First-principles data

crystal, symmetry, functional, result, experiment
ZnCuRhMg3Y3, P-6, r2SCAN, λ 0.45; share of the total EPC constant due to the three lowest-frequency phonon branches 26 %; superconducting transition temperature 0.51 K; superconducting critical temperature T_c (anisotropic calculation) 0.51 K; McMillan T_c 0.59 K; superconducting transition temperature from the Allen–Dynes formula 0.60 K, -
CsCl-type RhHo, -, r2SCAN, λ 0.11; share of the total EPC constant due to the three lowest-frequency phonon branches 70 %; superconducting transition temperature neglecting 4f magnetic moments 0.00 K; superconducting critical temperature T_c in anisotropic theory with 4f magnetism ignored 0.00 K; electronic specific heat coefficient γ including electron-phonon enhancement 2.3 mJ/(K² mol of formula units); spin-summed density of states at the Fermi energy 0.43 per eV per atom, -
barium niobium oxide (BaNb7O9), P4/mmm, r2SCAN, λ 0.30; share of the total EPC constant due to the three lowest-frequency phonon branches 2 %; superconducting transition temperature 0.00 K; superconducting critical temperature T_c (anisotropic calculation) 0.14 K; electronic specific heat coefficient γ including electron-phonon enhancement 11 mJ/(K² mol of formula units); spin-summed density of states at the Fermi energy 0.20 per eV per atom, -
zirconium gallium nitride (Zr4GaN2), Cmcm, r2SCAN, λ 0.34; share of the total EPC constant due to the three lowest-frequency phonon branches 17 %; superconducting transition temperature 0.10 K; superconducting critical temperature T_c (anisotropic calculation) 0.11 K; McMillan T_c 0.12 K; superconducting transition temperature from the Allen–Dynes formula 0.12 K, -
SnNb2C MAX phase, -, PBEsol+SOC, λ 0.40; share of the total EPC constant due to the three lowest-frequency phonon branches 14 %; superconducting transition temperature 0.44 K; superconducting critical temperature T_c (anisotropic calculation) 0.57 K; McMillan T_c 0.51 K; superconducting transition temperature from the Allen–Dynes formula 0.52 K, superconducting temperature = 7.8 K
zirconium tin telluride (ZrSnTe), P4/nmm, r2SCAN, λ 0.12; share of the total EPC constant due to the three lowest-frequency phonon branches 17 %; superconducting transition temperature 0.00 K; superconducting critical temperature T_c (anisotropic calculation) 0.00 K; electronic specific heat coefficient γ including electron-phonon enhancement 1.4 mJ/(K² mol of formula units); spin-summed density of states at the Fermi energy 0.18 per eV per atom, -
antiperovskite InLu3N, -, r2SCAN, λ 0.22; share of the total EPC constant due to the three lowest-frequency phonon branches 16 %; superconducting transition temperature 0.00 K; superconducting critical temperature T_c (anisotropic calculation) 0.00 K; electronic specific heat coefficient γ including electron-phonon enhancement 5.3 mJ/(K² mol of formula units); spin-summed density of states at the Fermi energy 0.37 per eV per atom, -
palladium aluminum silicide (Pd5AlSi), P4/mmm, r2SCAN, λ 0.27; share of the total EPC constant due to the three lowest-frequency phonon branches 49 %; superconducting transition temperature 0.00 K; superconducting critical temperature T_c (anisotropic calculation) 0.00 K; electronic specific heat coefficient γ including electron-phonon enhancement 5.4 mJ/(K² mol of formula units); spin-summed density of states at the Fermi energy 0.25 per eV per atom, -